DFT results

1. CoMoIrRh in Pmmm, no. 47: HSE06 compression modulus 326 GPa
2. Ta₃W in Immm, no. 71: PET-OMat-S (machine-learned potential) compression modulus 206 GPa